Computed values

The reaction P=O + H2 → P(H)-OH of one molecule with one P=O bond in BPSG with an atomic ratio B:P:Si = 3:2:14 (modeled as Si₂₈B₆P₄O₇₅) (at one 1.46 Å bond picked for a low transition state, with the attacked P bonded to O at 1.46, O at 1.56, O at 1.57 and O at 1.58 Å, and the double bond's O to 1 P) was studied in rev-vdW-DF2 on r²SCAN+rVV10 geometries (remark: the same calculation in r2SCAN+rVV10 missed its lab check on reaction energies; the glass is a bond-switching model), where its reaction energy (from the free gas and the empty glass, negative if favourable) equals 0.42 eV. Within LAK on r²SCAN geometries, an In atom (bonded to 6 O; 3.91 Å from the defect) at interstitial H (charge -1; as a hydroxyl; nearest metals Ga at 2.4 Å, Ga at 2.5 Å, Ga at 2.5 Å, In at 2.9 Å and Ga at 3.2 Å) in amorphous In-Ga oxide (In:Ga = 1:2) (remark: such values missed their lab check, which had only other elements; a learned potential made the glass; metals trap two of the electrons, and in HSE06 such forms are almost never as stable as charge +1) is found to have a quadrupole coupling C_Q of ¹¹⁵In of -159 MHz. The etch step (*N)2SiF2 + CH3F(g) → (*N)SiF3 + *N(CH3) (CH3F breaking the Si-N back bond; once the site has reacted with 1 HF; the site also has a dative bond to *NH2) on β-Si3N4(0001) with 6.0 F and 6.0 NH per nm² (1.50 nm² cell) was studied in r²SCAN+rVV10 (remark: charges from the smooth valence density), where its Bader charge of the reacting Si atom at the transition state equals 3.22 e, its Bader charge of the reacting N atom at the transition state equals -2.08 e, its Bader charge of the reacting C atom at the transition state equals 0.04 e and its Bader charge of the reacting F atom at the transition state equals -0.76 e. Within TASK, an O vacancy near the interface of Al2SiO5 on GaN(0001) (4.0 Å into the amorphous Al2SiO5 from interface 1, the Ga face, (0001), of GaN against Al2SiO5, at a site bonded to 2 Al + 1 Si) (remark: one site in one model; shallow levels aren't counted; a nearby site is lower; a lower state of another sort isn't counted; includes a wider rearrangement of the stack; a lower structure may be missing) is found to have a stable charge with the Fermi level at the VBM of GaN of 2 e and a stable charge with the Fermi level at the CBM of GaN of 0.00 e.